First-principles data

Q: What does HSE06 on r2SCAN geometries give for an O vacancy holding one H (charge 0; as H on metal; the missing O was bonded to 4 Zn; nearest metals Zn at 1.9 Å, Zn at 2.0 Å, Zn at 2.1 Å, Zn at 2.4 Å and Zn at 3.6 Å) in amorphous gallium zinc oxide with an atomic Ga:Zn ratio of 1:5 (remark: not checked against measurements; a learned potential made the glass; this form is never the stable one in HSE06)?
A: The standard deviation of the whole ESR pattern from In, Ga and H hyperfine splittings is 1.3 mT, the standard deviation of the whole ESR pattern from In, Ga and H hyperfine splittings (without the nucleus that adds most) is 0.4 mT and the participation ratio of the spin (as a share of a cell of about 150 atoms) is 0.043.

Q: What does LAK on r2SCAN geometries give for an O vacancy (charge +1) in amorphous oxide with a metal composition of In:Ga:Zn = 1:1:2 (remark: not checked against measurements; a learned potential made the glass; such forms are almost never the stable ones; some sites may ionize in a larger cell; some sites aren't minima in HSE06)?
A: The standard deviation of the whole ESR pattern from In, Ga and H hyperfine splittings (mean over 37 sites) is 167.6 mT, the standard deviation of the whole ESR pattern from In, Ga and H hyperfine splittings (lowest of 37 sites) is 10.5 mT, the standard deviation of the whole ESR pattern from In, Ga and H hyperfine splittings (highest of 37 sites) is 555.1 mT and the scatter (1σ) of the standard deviation of the whole ESR pattern from In, Ga and H hyperfine splittings (over 37 sites) is 155.6 mT.

Q: What does LAK on r2SCAN geometries give for an O vacancy holding one H (charge 0; as H on metal; the missing O was bonded to 1 In and 3 Zn; nearest metals Zn at 1.8 Å, Zn at 1.9 Å, In at 2.1 Å, Zn at 2.3 Å and Zn at 3.4 Å) in InGaZnO4 (amorphous, low density, 4.75 g/cm³) (remark: not checked against measurements; a learned potential made the glass; this form is never the stable one in HSE06)?
A: The standard deviation of the whole ESR pattern from In, Ga and H hyperfine splittings is 10.3 mT, the standard deviation of the whole ESR pattern from In, Ga and H hyperfine splittings (without the nucleus that adds most) is 6.8 mT and the participation ratio of the spin (as a share of a cell of about 170 atoms) is 0.045.

Task: estimate the DFT (r2SCAN) result for an O vacancy with one H 2.6 Å away (charge 0; as H on metal; the missing O was bonded to 3 In; the metals nearest to the vacant site are In at 2.0 Å, In at 2.1 Å, In at 2.3 Å, Zn at 3.3 Å and Zn at 3.3 Å) in amorphous indium zinc oxide with an atomic In:Zn ratio of 5:1 (remark: not checked against measurements; a learned potential made the glass; it may ionize in a larger cell; this form is never the stable one in HSE06).
Answer: standard deviation of the whole ESR pattern from In, Ga and H hyperfine splittings 348.4 mT, standard deviation of the whole ESR pattern from In, Ga and H hyperfine splittings (without the nucleus that adds most) 49.5 mT and participation ratio of the spin (as a share of a cell of about 170 atoms) 0.053

Task: estimate the HSE06 on r2SCAN geometries result for an O vacancy with one H 2.0 Å away (charge 0; as H on metal; the missing O was bonded to 4 Zn; the metals nearest to the vacant site are Zn at 1.9 Å, Zn at 1.9 Å, Zn at 2.3 Å, Zn at 2.4 Å and Zn at 3.4 Å) in amorphous indium zinc oxide with an atomic In:Zn ratio of 1:5 (remark: not checked against measurements; a learned potential made the glass; it may ionize in a larger cell; this form is never the stable one in HSE06).
Answer: standard deviation of the whole ESR pattern from In, Ga and H hyperfine splittings 6.9 mT, standard deviation of the whole ESR pattern from In, Ga and H hyperfine splittings (without the nucleus that adds most) 4.0 mT and participation ratio of the spin (as a share of a cell of about 150 atoms) 0.065

Task: estimate the LAK on r2SCAN geometries result for an O vacancy (charge +1; the missing O was bonded to 3 In; nearest metals In at 2.2 Å, In at 2.3 Å, In at 2.8 Å, Zn at 3.6 Å and In at 3.7 Å) in amorphous oxide with a metal composition of In:Ga:Zn = 10:1:1 (remark: not checked against measurements; a learned potential made the glass; it may ionize in a larger cell; this form is never the stable one in HSE06).
Answer: standard deviation of the whole ESR pattern from In, Ga and H hyperfine splittings 310.4 mT, standard deviation of the whole ESR pattern from In, Ga and H hyperfine splittings (without the nucleus that adds most) 99.3 mT and participation ratio of the spin (as a share of a cell of about 180 atoms) 0.054

Task: estimate the DFT (r2SCAN) result for an O vacancy with one H 3.0 Å away (charge 0; as H on metal; the missing O was bonded to 3 Ga; the metals nearest to the vacant site are Ga at 1.6 Å, Ga at 1.8 Å, Ga at 2.2 Å, Ga at 3.5 Å and Ga at 3.5 Å) in amorphous In-Ga oxide (In:Ga = 1:5) (remark: not checked against measurements; a learned potential made the glass; this form is never the stable one in HSE06).
Answer: standard deviation of the whole ESR pattern from In, Ga and H hyperfine splittings 83.0 mT, standard deviation of the whole ESR pattern from In, Ga and H hyperfine splittings (without the nucleus that adds most) 16.9 mT and participation ratio of the spin (as a share of a cell of about 180 atoms) 0.035

Q: What does LAK on r2SCAN geometries give for an O vacancy holding one H (charge 0; as H on metal; the missing O was bonded to 4 In; nearest metals In at 2.4 Å, In at 2.5 Å, In at 2.5 Å, In at 2.5 Å and In at 2.6 Å) in amorphous In2O3 (remark: not checked against measurements; a learned potential made the glass; it may ionize in a larger cell; this form is never the stable one in HSE06)?
A: The standard deviation of the whole ESR pattern from In, Ga and H hyperfine splittings is 354.2 mT, the standard deviation of the whole ESR pattern from In, Ga and H hyperfine splittings (without the nucleus that adds most) is 48.1 mT and the participation ratio of the spin (as a share of a cell of about 180 atoms) is 0.044.

Task: estimate the DFT (r2SCAN) result for an O vacancy with one H 3.8 Å away (charge 0; as H on metal; the missing O was bonded to 2 In and 1 Zn; the metals nearest to the vacant site are Zn at 1.6 Å, Ga at 1.8 Å, Zn at 2.2 Å, Zn at 3.1 Å and In at 3.1 Å) in amorphous oxide with a metal composition of In:Ga:Zn = 2:1:2 (remark: not checked against measurements; a learned potential made the glass; this form is never the stable one in HSE06).
Answer: standard deviation of the whole ESR pattern from In, Ga and H hyperfine splittings 59.0 mT, standard deviation of the whole ESR pattern from In, Ga and H hyperfine splittings (without the nucleus that adds most) 6.4 mT and participation ratio of the spin (as a share of a cell of about 160 atoms) 0.050

Task: estimate the LAK on r2SCAN geometries result for an O vacancy (charge +1) in amorphous gallium zinc oxide with an atomic Ga:Zn ratio of 2:1 (remark: not checked against measurements; a learned potential made the glass; such forms are almost never the stable ones; some sites may ionize in a larger cell).
Answer: standard deviation of the whole ESR pattern from In, Ga and H hyperfine splittings (mean over 33 sites) 82.5 mT, standard deviation of the whole ESR pattern from In, Ga and H hyperfine splittings (lowest of 33 sites) 3.4 mT, standard deviation of the whole ESR pattern from In, Ga and H hyperfine splittings (highest of 33 sites) 137.2 mT and scatter (1σ) of the standard deviation of the whole ESR pattern from In, Ga and H hyperfine splittings (over 33 sites) 32.0 mT

Q: What does HSE06 on r2SCAN geometries give for an O vacancy (charge +1; the missing O was bonded to 2 In and 1 Ga; nearest metals Ga at 1.7 Å, In at 2.3 Å, In at 2.4 Å, In at 3.1 Å and Ga at 3.5 Å) in amorphous indium gallium oxide with an atomic In:Ga ratio of 3:1 (remark: not checked against measurements; a learned potential made the glass; this form is never the stable one in HSE06)?
A: The standard deviation of the whole ESR pattern from In, Ga and H hyperfine splittings is 72.1 mT, the standard deviation of the whole ESR pattern from In, Ga and H hyperfine splittings (without the nucleus that adds most) is 17.3 mT and the participation ratio of the spin (as a share of a cell of about 180 atoms) is 0.034.

Task: estimate the HSE06 on r2SCAN geometries result for an O vacancy holding one H (charge 0; with one electron trapped on metals) in amorphous oxide with a metal composition of In:Ga:Zn = 1:3:2 (remark: not checked against measurements; a learned potential made the glass; such forms are almost never the stable ones; some sites may ionize in a larger cell; some sites have a separate and much higher structure than the next lower charge's).
Answer: standard deviation of the whole ESR pattern from In, Ga and H hyperfine splittings (mean over 23 sites) 178.9 mT, standard deviation of the whole ESR pattern from In, Ga and H hyperfine splittings (lowest of 23 sites) 26.9 mT, standard deviation of the whole ESR pattern from In, Ga and H hyperfine splittings (highest of 23 sites) 693.7 mT and scatter (1σ) of the standard deviation of the whole ESR pattern from In, Ga and H hyperfine splittings (over 23 sites) 166.7 mT